Computed values

Ag1 Cu1 Ga1 In1 Te4 [#82]
functional: r2SCAN+rVV10
lattice thermal conductivity along a at 300 K by the Boltzmann equation in r2SCAN: 3.59 W/(m K)
lattice thermal conductivity along b at 300 K by the Boltzmann equation in r2SCAN: 3.59 W/(m K)
lattice thermal conductivity along c at 300 K by the Boltzmann equation in r2SCAN: 3.34 W/(m K)
free path beyond which half of the heat is carried at 300 K by the Boltzmann equation in r2SCAN: 123.1 nm
mean lattice thermal conductivity with one isotope of each element at 300 K by the Boltzmann equation in r2SCAN: 3.53 W/(m K)
share of the heat-carrying phonons' scattering that is by four-phonon collisions in r2SCAN with dispersion forces at 300 K: 21.5 %

Al4 P1 Sb3 [#121]
functional: r2SCAN+rVV10
lattice thermal conductivity along a at 300 K by the Boltzmann equation in r2SCAN: 36.95 W/(m K)
lattice thermal conductivity along b at 300 K by the Boltzmann equation in r2SCAN: 36.95 W/(m K)
lattice thermal conductivity along c at 300 K by the Boltzmann equation in r2SCAN: 31.12 W/(m K)
free path beyond which half of the heat is carried at 300 K by the Boltzmann equation in r2SCAN: 484.0 nm
mean lattice thermal conductivity with one isotope of each element at 300 K by the Boltzmann equation in r2SCAN: 36.07 W/(m K)
share of the heat-carrying phonons' scattering that is by four-phonon collisions at 300 K by the Boltzmann equation in r2SCAN: 13.0 %

pyrochlore Y₂Pt₂O₇
functional: DFT (r2SCAN)
lattice thermal conductivity along a at 300 K by the Boltzmann equation in r2SCAN: 21.02 W/(m K)
lattice thermal conductivity along b at 300 K by the Boltzmann equation in r2SCAN: 21.02 W/(m K)
lattice thermal conductivity along c at 300 K by the Boltzmann equation in r2SCAN: 21.02 W/(m K)
free path beyond which half of the heat is carried at 300 K by the Boltzmann equation in r2SCAN: 195.0 nm
mean lattice thermal conductivity with one isotope of each element at 300 K by the Boltzmann equation in r2SCAN: 21.08 W/(m K)
share of the heat-carrying phonons' scattering that is by four-phonon collisions at 300 K by the Boltzmann equation in r2SCAN: 3.3 %

Zn2ZrO4 [P4322]
functional: DFT (r2SCAN)
lattice thermal conductivity along a at 300 K by the Boltzmann equation in r2SCAN: 3.40 W/(m K)
lattice thermal conductivity along b at 300 K by the Boltzmann equation in r2SCAN: 3.40 W/(m K)
lattice thermal conductivity along c at 300 K by the Boltzmann equation in r2SCAN: 3.91 W/(m K)
free path beyond which half of the heat is carried at 300 K by the Boltzmann equation in r2SCAN: 68.1 nm
mean lattice thermal conductivity with one isotope of each element at 300 K by the Boltzmann equation in r2SCAN: 3.59 W/(m K)
share of the heat-carrying phonons' scattering that is by four-phonon collisions at 300 K by the Boltzmann equation in r2SCAN: 15.2 %

Ag2 Be1 Si1 Te4 [#82]
functional: r2SCAN+rVV10
lattice thermal conductivity along a at 300 K by the Boltzmann equation in r2SCAN: 1.57 W/(m K)
lattice thermal conductivity along b at 300 K by the Boltzmann equation in r2SCAN: 1.57 W/(m K)
lattice thermal conductivity along c at 300 K by the Boltzmann equation in r2SCAN: 1.31 W/(m K)
free path beyond which half of the heat is carried at 300 K by the Boltzmann equation in r2SCAN: 38.2 nm
mean lattice thermal conductivity with one isotope of each element at 300 K by the Boltzmann equation in r2SCAN: 1.50 W/(m K)
share of the heat-carrying phonons' scattering that is by four-phonon collisions at 300 K by the Boltzmann equation in r2SCAN: 23.0 %

CdZn4Se4S [Imm2]
functional: DFT (r2SCAN)
lattice thermal conductivity along a at 300 K by the Boltzmann equation in r2SCAN: 11.04 W/(m K)
lattice thermal conductivity along b at 300 K by the Boltzmann equation in r2SCAN: 8.23 W/(m K)
lattice thermal conductivity along c at 300 K by the Boltzmann equation in r2SCAN: 9.35 W/(m K)
free path beyond which half of the heat is carried at 300 K by the Boltzmann equation in r2SCAN: 197.1 nm
mean lattice thermal conductivity with one isotope of each element at 300 K by the Boltzmann equation in r2SCAN: 9.84 W/(m K)
share of the heat-carrying phonons' scattering that is by four-phonon collisions at 300 K by the Boltzmann equation in r2SCAN: 16.5 %

Ge1 Sn1 Te3 [#162]
functional: r2SCAN+rVV10
remark: without scattering by electrons; metallic, and in good metals electrons carry most of the heat; the lattice part leaves out scattering by electrons, so may be too high
lattice thermal conductivity along a at 300 K by the Boltzmann equation in r2SCAN: 2.27 W/(m K)
lattice thermal conductivity along b at 300 K by the Boltzmann equation in r2SCAN: 2.27 W/(m K)
lattice thermal conductivity along c at 300 K by the Boltzmann equation in r2SCAN: 0.93 W/(m K)
mean lattice thermal conductivity with one isotope of each element at 300 K by the Boltzmann equation in r2SCAN: 1.85 W/(m K)
lattice thermal conductivity in its best direction at 300 K by the Boltzmann equation in r2SCAN: 2.27 W/(m K)

Ag2 Ge1 Mg1 Se4 [#82]
functional: DFT (r2SCAN)
lattice thermal conductivity along a at 300 K by the Boltzmann equation in r2SCAN: 0.54 W/(m K)
lattice thermal conductivity along b at 300 K by the Boltzmann equation in r2SCAN: 0.54 W/(m K)
lattice thermal conductivity along c at 300 K by the Boltzmann equation in r2SCAN: 0.46 W/(m K)
free path beyond which half of the heat is carried at 300 K by the Boltzmann equation in r2SCAN: 6.5 nm
mean lattice thermal conductivity with one isotope of each element at 300 K by the Boltzmann equation in r2SCAN: 0.52 W/(m K)
share of the heat-carrying phonons' scattering that is by four-phonon collisions at 300 K by the Boltzmann equation in r2SCAN: 32.2 %

Na2 Pt1 Se2 [#36]
functional: r2SCAN+rVV10
lattice thermal conductivity along a at 300 K by the Boltzmann equation in r2SCAN: 4.82 W/(m K)
lattice thermal conductivity along b at 300 K by the Boltzmann equation in r2SCAN: 0.96 W/(m K)
lattice thermal conductivity along c at 300 K by the Boltzmann equation in r2SCAN: 0.81 W/(m K)
free path beyond which half of the heat is carried at 300 K by the Boltzmann equation in r2SCAN: 12.4 nm
mean lattice thermal conductivity with one isotope of each element at 300 K by the Boltzmann equation in r2SCAN: 2.21 W/(m K)
share of the heat-carrying phonons' scattering that is by four-phonon collisions at 300 K by the Boltzmann equation in r2SCAN: 14.0 %

defect chalcopyrite CdGa₂Te₄
functional: DFT (r2SCAN)
lattice thermal conductivity along a at 300 K by the Boltzmann equation in r2SCAN: 3.37 W/(m K)
lattice thermal conductivity along b at 300 K by the Boltzmann equation in r2SCAN: 3.37 W/(m K)
lattice thermal conductivity along c at 300 K by the Boltzmann equation in r2SCAN: 4.01 W/(m K)
free path beyond which half of the heat is carried at 300 K by the Boltzmann equation in r2SCAN: 91.0 nm
mean lattice thermal conductivity with one isotope of each element at 300 K by the Boltzmann equation in r2SCAN: 3.64 W/(m K)
share of the heat-carrying phonons' scattering that is by four-phonon collisions at 300 K by the Boltzmann equation in r2SCAN: 10.1 %

Ag1 Cd2 Ga1 Te4 [#121]
functional: r2SCAN+rVV10
lattice thermal conductivity along a at 300 K by the Boltzmann equation in r2SCAN: 2.04 W/(m K)
lattice thermal conductivity along b at 300 K by the Boltzmann equation in r2SCAN: 2.04 W/(m K)
lattice thermal conductivity along c at 300 K by the Boltzmann equation in r2SCAN: 2.10 W/(m K)
free path beyond which half of the heat is carried at 300 K by the Boltzmann equation in r2SCAN: 86.9 nm
mean lattice thermal conductivity with one isotope of each element at 300 K by the Boltzmann equation in r2SCAN: 2.07 W/(m K)
share of the heat-carrying phonons' scattering that is by four-phonon collisions at 300 K by the Boltzmann equation in r2SCAN: 27.0 %

Al1 As8 In7 [#216]
functional: DFT (r2SCAN)
lattice thermal conductivity along a at 300 K by the Boltzmann equation in r2SCAN: 16.67 W/(m K)
lattice thermal conductivity along b at 300 K by the Boltzmann equation in r2SCAN: 16.67 W/(m K)
lattice thermal conductivity along c at 300 K by the Boltzmann equation in r2SCAN: 16.67 W/(m K)
free path beyond which half of the heat is carried at 300 K by the Boltzmann equation in r2SCAN: 316.3 nm
mean lattice thermal conductivity with one isotope of each element at 300 K by the Boltzmann equation in r2SCAN: 16.70 W/(m K)
share of the heat-carrying phonons' scattering that is by four-phonon collisions at 300 K by the Boltzmann equation in r2SCAN: 15.0 %